Simulation summary

Formula; Symmetry; System; Functional; Remark; Result
MgCrTi(PO4)3; R3c; -; r²SCAN+U; -; volume 11.9 Å³ per atom
ScPt7Ge2; I4/mmm; (001) slab; RPBE; -; "adsorption energy of H by RPBE -0.31 eV; adsorption energy of S by RPBE -1.681 eV; adsorption energy of H less that of S by RPBE 1.37 eV"
Sc2GaP; Cmcm; -; r2SCAN meta-GGA; -; "shear modulus 52 GPa; Young's modulus 130 GPa"
2H-CuScO2; P6_3/mmc; -; r2SCAN meta-GGA; no self-trapped carrier was found; hole self-trapping energy 0.00 eV
Ce2NiGe3; P6/mmm; -; r2SCAN meta-GGA; the magnetic order is undecided; net moment 0.34 μB per atom
Bi3W2SbO12; P1; -; r²SCAN+U; -; net moment 0.00 μB per atom
Sn16O31S; Cm; no spin; r²SCANh; -; volume 12.2 Å³ per atom
CrRh5; C2/m; -; r2SCAN meta-GGA; -; energy of formation -0.08 eV per atom
LiB6C; Amm2; -; r²SCAN+rVV10; -; "shear modulus 194 GPa; Young's modulus 442 GPa"
TiV2O7; Pa-3; -; a search for hops corrected in HSE06 (with a learned potential, which alone relaxed some or all structures); -; migration barrier for interstitial Cu along the easiest path, by HSE06 0.335 eV
YNiC2; Amm2; -; r2SCAN meta-GGA; -; energy of formation -0.44 eV per atom
La2Pd5Cu5; Pmmm; -; r2SCAN meta-GGA; -; net moment 0.00 μB per atom
Ag5Au3S4; P1; -; r2SCAN meta-GGA; -; "binding energy of a hydrogen-like acceptor 160.7 meV; orbital radius of a hydrogen-like acceptor 3.4 Å; binding energy of a hydrogen-like donor 35.1 meV; orbital radius of a hydrogen-like donor 16.1 Å; static permittivity that screens a point charge 13.0"
Sc6Pt5; I4/mmm; -; r²SCAN+rVV10; the magnetic order is undecided; "largest atomic moment 0.37 μB; magnetisation 0.00 T; size of the spin polarisation at Fermi level 0.00 %; lead of parallel spins over the best other order -2 meV per magnetic atom"
CdGa4Sb4Se; R3m; -; HSE06 hybrid DFT; -; volume 29.0 Å³ per atom
SbAsSe3; Pnma; (001) slab; r²SCAN+rVV10; -; "semilocal electron affinity 4.50 eV; semilocal ionisation energy 5.12 eV"